## bare TiN(100), ordered monolayer of the sulfonic acid C8H18O3S (R-SO3H → RSO3* + ½ H2, R = octyl), 3.74 molecules per nm², 1 per cell
rev-vdW-DF2 results
remark: this kind of calculation missed its lab check
coating thickness t (highest atom of the surface before coating to highest atom of the monolayer, H ignored): 9.5 Å

## gaseous ScH(NEtMe)2, name: bis(ethylmethylamido)hydridoscandium
binary-encounter-Bethe (BEB) theory on G0W0 levels//ωB97X-D3(BJ) results
remark: not checked against measurements
maximum total ionisation cross section by electron impact: 28.1 Å²
energy of the electron-impact ionisation cross-section maximum: 72 eV

## (21$\bar{3}$1) twinning boundary in Ti (hcp)
LDA + Landauer transport results
remark: the same calculation in r2SCAN missed its lab check; may depend on the cell's size; its magnetic state is unsure
ASR (area-specific resistance): 2.68 fΩ m²
mean electron reflection probability: 63.2 %
Landauer conductance per unit cross-sectional area: 0.2358 ×10¹⁵ S/m²

## amorphous In-Ga-Zn oxide (In:Ga:Zn = 3:1:1), O atom (neighbours Zn at 2.12 Å (which has 5 O), In at 2.12 Å (6 O), In at 2.13 Å (6 O), Zn at 2.14 Å (6 O)), defect-free, quenched sample 8, 1 eV broadening, energy scale calibrated to ZnO's measured peak
r²SCAN with a full core hole results
remark: not checked against measurements; a learned potential made the glass
O K-edge σ$_{abs}$ at peak 1 of 2: 0.84 Mb
maximum cross-section σ$_{max}$ of O K-edge absorption peak 2 of 2: 1.21 Mb

## surface-fluorinated monoclinic ZrO$_2$($\bar{1}$11) (F coverage: 18.0 atoms/nm²), ligand transfer F* + HCOOH → HCOO* + HF, which hands HCOO to a top Zr atom (originally bonded to 5 F and 3 O), 1.33 nm^2 surface supercell
r²SCAN+rVV10 results
remark: not checked against measurements; the starting site has a lower form; the surface is metastable, as it has a lower form
adsorption energy of the reactant in the initial state, negative when bound: -1.23 eV
E(adsorbed products) − E(separated reactants): -0.41 eV
ΔE$_r$ between separated reactants and separated products, surface in its lowest-lying structure found: -0.42 eV

## In$_2$O$_3$(111) (bixbyite, Ia-3, clean surface), etch step CH2F2(g) → CH2F (on 1 O) + F (on 2 In) (CH2F2 breaking its C-F bond), supercell cross-section 1.78 nm²
r²SCAN+rVV10 results
scissile F–C bond length in the transition structure: 2.11 Å
lower bound on the magnitude of the TS imaginary frequency: 425 1/cm

## the aqueous cleavage of the Si-H bond of Si-H at a corner of a ten-atom cage cut from silicon and capped with H, as on a (111) face (a cluster model of silicon) by acid hydrolysis with H3O⁺, 3 further explicit waters, etchant at 1 mol/L, direct path with no adduct
ωB97M-V/SMD//B3LYP-D4 results
remark: this method missed its lab check; probably too high, as the hydronium must stay beside the bond
Gibbs free energy of the reactant complex relative to the separated reactants at 25 °C: 32.0 kJ mol⁻¹
free energy barrier measured from the isolated reactants at 25 °C for forming Si–O and breaking Si–H with 2 H transfers: 188.9 kJ mol⁻¹
Gibbs energy ΔG of the post-reactive complex relative to the reactants at infinite separation (25 °C): -0.6 kJ mol⁻¹

## solid ZrF$_4$ in C2/c, etch reaction ZrF4(s) + 2 H2O(g) → ZrF2(OH)2(g) + 2 HF(g)
HSE06-D3(BJ)//r²SCAN+rVV10 results
remark: only r2SCAN+rVV10 has a lab check's verdict
energy of the overall reaction per atom removed: 3.30 eV

## slab of Si$_{0.5}$Ge$_{0.5}$(100)-(2×1) with one Cl at each end of every surface dimer, one impact of a neutral 25 eV Ar atom, normal-incidence trajectory, lateral offset 0.53 Å from Cl (2.0 Å above top) and 1.22 Å from Ge (at top), T = 0 K
r²SCAN molecular dynamics results
remark: the slab is thin for this impact; one trajectory, not a mean
largest depth attained by Ar along the inward normal from the uppermost host atom (negative above it): -2.91 Å

## clean β-Si$_3$N$_4$(0001) surface, N atom (bonded to C and W, and to Si of the surface) of intact adsorbed W(NtBu)2(NMe2)2, coverage 0.67 × 10¹⁴ cm⁻²
PBEsol ΔSCF on r²SCAN+rVV10 geometries results
remark: its lab check passed, but had no case like this; the surface is metastable, as it has a lower form; partly dissociated, with a bond stretched by over 18%; less sure, as electrons probably drifted into a level that the hole pulls down
N 1s core-level binding energy (CLBE, from the surface's pre-adsorption vacuum level, aligned to one measured peak): 402.98 eV
N 1s core-level shift with respect to the substrate line: 0.17 eV

## an O vacancy with added H near the interface of orthorhombic Hf0.5Zr0.5O2(100) on amorphous SiO2, 1.8 Å into the orthorhombic Hf0.5Zr0.5O2 from interface 2
HSE06 results
remark: one site in one model; the passivant doesn't stay bonded at the defect; its depth differs with its charge; this method missed its lab check
Fermi energy, from the orthorhombic Hf$_{0.5}$Zr$_{0.5}$O$_2$ VBM, at which charge states +3 and +1 are equally stable: 3.06 eV

## amorphous In-Zn oxide (In:Zn = 2:1), random atom, defect-free
LAK ΔSCF on r²SCAN geometries results
remark: not checked against measurements; a learned potential made the glass
mean In 3d core-level binding-energy shift over 16 sites (relative to the In mean in the defect-free film): -0.06 eV
In 3d core-level shift (CLS) from the mean In 3d BE of the defect-free film, minimum across 16 sites: -0.43 eV
In 3d core-level binding energy shift relative to the In average in the defect-free film (maximum over 16 sites): 0.58 eV
intersite spread in the chemical shift of the In 3d photoelectron binding energy (1σ, 16 sites): 0.27 eV
In 3d ⟨ΔE$_b$⟩ over the 3 sites with bonds to 5 O (zero at the mean In binding energy of the film without defects): 0.10 eV
In 3d ⟨ΔE$_b$⟩ over the 12 sites with bonds to 6 O (zero at the mean In binding energy of the film without defects): -0.15 eV

## non-crystalline In-Zn oxide of metal composition In:Zn = 1:2, In atom (with a share of the trapped electrons; neighbours O at 2.16, 2.18, 2.27 and 2.38 Å; nearest metal Zn at 2.67 Å; 1.72 Å from the defect) at an O vacancy with one H 2.6 Å away (charge -1; as H on metal; the missing O was bonded to 2 In and 1 Zn; the metals nearest to the vacant site are Zn at 1.7 Å, In at 1.7 Å, In at 1.9 Å, In at 3.2 Å and Zn at 3.7 Å)
LAK ΔSCF on r²SCAN geometries results
remark: not checked against measurements; a learned potential made the glass; metals trap two of the electrons, and in HSE06 such forms are almost never as stable as charge +1; without the cell's charged background, about 0.2 eV higher per unit of positive charge
In 3d BE shift vs. mean In BE of the defect-free film: 0.01 eV

## non-crystalline Ga-Zn oxide of metal composition Ga:Zn = 5:1, O atom (bonded to 3 Ga; to 2 Ga and 1 Zn without the defect; 1.63 Å from the defect) at an O vacancy (charge +2; the missing O was bonded to 3 Ga; nearest metals Ga at 1.9 Å, Ga at 2.2 Å, Ga at 2.3 Å, Ga at 3.0 Å and Ga at 3.5 Å)
LAK on r²SCAN geometries results
remark: such values missed their lab check; a learned potential made the glass
¹⁷O QCC (C_Q): 5.12 MHz

## V_O defect in the interface region of a-HfO$_2$ on a-Al$_2$O$_3$, 1.9 Å deep in the a-Al$_2$O$_3$ layer measured from interface 1, bonded to 3 Al
HISS results
remark: one site in one model; a metastable level in HSE06; the same calculation in HSE06 missed its lab check
defect level (+1/0) above E$_V$ of a-HfO$_2$: 4.14 eV

## O-site vacancy in 5:1 In:W amorphous oxide (cation atomic ratio), mean over sites, Fermi level at the conduction band minimum, against ½O$_2$
HISS results
remark: a learned potential made the glass; not checked against measurements; single trapped electrons weren't searched, and may be lower in hybrids; at some sites another trap is over 1 eV lower
charged-state formation energy (q = 0): 3.97 eV